| Formula | Symmetry | Method | Remark | Mixing energy relative to Mg$_{5}$Ag$_{6}$Pb and Mg$_{5}$Ag$_{6}$Cd in the Immm structure [meV atom⁻¹] |
|---|---|---|---|---|
| Ag$_{12}$CdMg$_{10}$Pb | #12 | HSE | doubtful | 1.044 |